Calculated properties

## C14H20CoCuN4O12 (P-1), (10-2) face, outermost layer half a plane of H2O2, subsurface H
r²SCAN+rVV10 results
outward relaxation of surface H atoms relative to the slab center: -0.09 angstrom
outward relaxation of surface O atoms relative to the slab center: -0.06 angstrom

## cubic spinel indium zinc sulfide, native indium interstitial, in the growth that favours it most
r²SCAN with HSE06 band edges results
remark: further charges may be stable
defect formation enthalpy with the Fermi energy at midgap: 1.15 eV

## bixbyite indium sesquioxide (Ia-3), silicon–carbon complex (Si_In–C_O)
hybrid DFT (HSE06) results
remark: C_O–Si_In(+5) has rearranged away from the named sites; C_O–Si_In(+5) may not be converged; the host may rearrange around C_O(+4)
binding energy E_b ((C_O–Si_In)^{•••••} from C_O^{••••} + Si_In^{•}, positive means attraction): 0.73 eV

## sodium hydrogen phosphoramidate (NaPO3NH3) (P6_3), magnesium atom occupying a sodium lattice site, in equilibrium with the phases into which the crystal would decompose
r²SCAN with HSE06 band edges results
remark: further charges may be stable
formation energy E_f of the defect with charge +1 for a Fermi level at the top of the valence band: -2.67 eV
formation energy E_f of the defect with charge -1 for a Fermi level at the top of the valence band: 11.68 eV

## Ba7Zr(BO3)6 (R-3), boron vacancy
r²SCAN with HSE06 band edges results
ZPL position for electron capture by a center of charge -2: 3.03 eV
Franck–Condon relaxation energy on electron trapping by the -2 charge state: 1.20 eV
average phonon energy for electron capture in charge state -2: 37 meV
lower bound to the Huang-Rhys S factor for electron capture at a centre in charge state -2: 32.4
classical nonradiative multiphonon (NMP) barrier for electron capture in charge state -2: 0.70 eV
emission peak energy for radiative electron capture in charge state -2: 1.83 eV

## RbMgAsI6 (P312), native iodine interstitial
hybrid DFT (HSE06) results
remark: further charges may be stable
charge-state transition level (+1/-1) referenced to the VBM: 1.69 eV
charge-state transition level (+1/-1) under the CBM: 1.53 eV

## wurtzite GaN (P63mc), In on Ga's site next to Li on Ga's site
hybrid DFT (HSE06) results
remark: shallow levels aren't counted
max. stable charge state: 1 e
lowest stable charge state: -2 e

## bismuth sulphate (Bi2(SO4)3) (R-3)
DFT (r2SCAN) results
energy above the convex hull: 25 meV/atom
E_coh: 4.24 eV per atom
density ρ: 4.07 g cm⁻³
formation energy with SOC: -1.374 eV per atom
observed: Bi2(SO4)3 (phase not stated): density = 5.08 g/cm³, formation enthalpy = -607.1 kcal/mol (298 K)